crystal & theory & remark & result \\
\hline
homogeneous gas reaction in which GeCl$_{4}$ and Si$_{2}$H$_{6}$ swap ligands to yield GeHCl$_{3}$ and SiH$_{3}$SiH$_{2}$Cl & PBE0-D3(BJ)//ωB97X-D3(BJ) & not checked against measurements & H(TS) − H(separated reactants) at 298 K on the singlet (S = 0) surface 155.2 kJ/mol \\
protonolysis channel of the gas-phase Rh(CH$_{2}$CHCH$_{2}$)$_{3}$ + (CH$_{3}$)$_{3}$CNH$_{2}$ reaction leading to Rh((CH$_{3}$)$_{3}$CNH)(CH$_{2}$CHCH$_{2}$)$_{2}$ + CH$_{3}$CHCH$_{2}$ & PW6B95-D3(BJ)//ωB97X-D3(BJ) & the same calculation in ωB97M-V missed its lab check on activation energies & H(TS) − H(separated reactants) at 298 K on the singlet (S = 0) surface 82.0 kJ/mol \\
the gas-phase reaction MoCpEt(CO)3 + NH3 → MoCp(NH2)(CO)3 + C2H6 & ωB97M(2)//PBE0-D3(BJ) & not checked against measurements; the barrier from the reactants' complex may be much higher & ΔH^‡ at 298 K for one step, referenced to isolated reactants 235.9 kJ/mol \\
gas-phase reaction WO2HI → WO2 + HI & ωB97M-V//PBE0-D3(BJ) & not checked against measurements; the saddle lies below the separated products; spin-contaminated & ΔH‡_298K for a single step 315.2 kJ/mol; activation Gibbs energy ΔG‡ at 298 K and 1 bar for a single step 310 kJ/mol; activation Gibbs energy ΔG‡ at 500 K and 1 bar for a single step 308 kJ/mol; activation Gibbs energy ΔG‡ at 700 K and 1 bar for a single step 306 kJ/mol \\